Calculated properties

formula & space group & case & functional & remark & result \\
\hline
SnGe$_6$Si & P3m1 & neutral interstitial Ge ($\mathrm{Ge_{i}}$), 32 atoms/cell & DFT-LDA & - & near-Fermi-level density of states (DOS, window half-width ≈ 0.4 eV) 0.153 states/eV per atom \\
ZrTiSi$_2$(010) surface & P2$_1$/m & d$_{slab}$ = 3.7 Å & DFT-LDA & - & work function Φ 4.26 eV \\
HfZr$_2$CN$_2$ & P$\bar{3}$m1 & B substituting for C ($\mathrm{B_{C}}$), on 1 of 4 sublattice sites & AM05 & doubtful: it includes the strain energy of another functional's geometry & substitution energy 0.92 eV \\
orthorhombic NiSi(100) surface & Pnma & d$_{slab}$ = 7.7 Å & DFT (PBE) & - & near-Fermi-level density of states (DOS, window half-width ≈ 0.2 eV) 0.570 states/eV per atom \\
NbVO$_5$(010) surface & Cm & d$_{slab}$ = 7.5 Å & SCAN & - & ionization potential (IP) 7.38 eV \\
chalcopyrite CuGaSe$_2$(110) surface & I$\bar{4}$2d & d$_{slab}$ = 7.9 Å & DFT (PBEsol) & - & ionization potential (IP) 5.18 eV \\
HfZr$_3$O$_8$ & Pmm2 & neutral O vacancy ($\mathrm{V_{O}}$) (site 2 of 6), 24 atoms/cell & HSE06@PBE & - & calculated maximum bandgap in the neighbourhood of the Fermi energy 3.424 eV; calculated HOMO-LUMO gap 1.978 eV \\
orthorhombic ZnSiN$_2$(100) surface & - & d$_{slab}$ = 7.9 Å & DFT (PBEsol) & - & ionization potential (IP) 5.65 eV \\
Zr$_2$TiGeO$_8$ & Pmmm & - & DFT (PBE) & - & V/N 11.7 A^3/atom \\
Y2Sc2Si2O9F & P1 & close pair & r2SCAN meta-GGA & doubtful: it includes the strain energy of another functional's geometry & E(pair) − E(isolated defects) -1.836 eV \\
TaSe$_2$ & - & neutral Ta vacancy ($\mathrm{V_{Ta}}$) in a sheet, Se-rich limit, 36-atom supercell & DFT (PBE) & doubtful & formation energy 0.41 eV \\
Ga$_6$Te$_2$SSe$_3$ & - & 2D sheet & DFT (PBE) & doubtful: the cell and its end members may not have kept one structure & enthalpy of mixing from the two-dimensional end members Ga$_2$TeSe and Ga$_2$SSe of the same structure type -8.887 meV/atom \\